First-principles data

PBEsol on HSE06 geometries gives the As_N–Fe_Ga pair in wurtzite GaN (charge 0, spin 5/2, about C3v symmetry, nucleus: N with 3 Ga at 1.94 Å and 1 Fe at 1.95 Å, 1.95 Å from the atom with the most spin, mean of 3 alike) an a_iso(¹⁴N) of 3.43 MHz, a ¹⁴N dipolar HFCC A_dip (A∥ = A_iso + 2A_dip) of 0.90 MHz, a CQ(¹⁴N) of -1.15 MHz and an integrated spin magnetization in the atom's Voronoi volume of 0.193 electrons.

hybrid DFT (HSE06) predicts that Se on N's site in beta-Si3N4 in P63/m (charge -2, spin 1/2, on the N site with 3 Si at a mean 1.74 Å, about C1 symmetry, nucleus: N with 3 Si at 1.71 to 1.79 Å, 1.79 Å from the atom with the most spin) (remark: this charge is never the stable one) has an a_iso(¹⁴N) of 42.0 MHz, a ¹⁴N dipolar HFCC A_dip (A∥ = A_iso + 2A_dip) of 2.98 MHz, a CQ(¹⁴N) of -2.37 MHz, an asymmetry parameter η of 0.09, an integrated spin magnetization in the atom's Voronoi volume of 0.073 electrons and a PAW-sphere s spin population of the atom of 0.014 electrons.

PBEsol on HSE06 geometries gives the Ga_Al–H_i pair in w-AlN (charge 0, spin 1/2, about Cs symmetry, nucleus: N with 4 Al at 1.88 to 1.93 Å and 1 H at 2.11 Å, 2.11 Å from the atom with the most spin) (remark: this charge is never the stable one) an a_iso(¹⁴N) of 11.1 MHz, a ¹⁴N dipolar HFCC A_dip (A∥ = A_iso + 2A_dip) of 3.45 MHz, a CQ(¹⁴N) of 0.20 MHz and an integrated spin magnetization in the atom's Voronoi volume of 0.065 electrons.

DD-PBE0 on HSE06 geometries gives the Be_B–Mg_B pair in cubic BN (charge -1, spin 1/2, about Cs symmetry, nucleus: N with 2 B at 1.49 Å, 1 Be at 1.64 Å and 1 Mg at 1.85 Å, with the most spin) an a_iso(¹⁴N) of 28.8 MHz, a ¹⁴N dipolar HFCC A_dip (A∥ = A_iso + 2A_dip) of 30.4 MHz, a CQ(¹⁴N) of 2.97 MHz and an integrated spin magnetization in the atom's Voronoi volume of 0.545 electrons.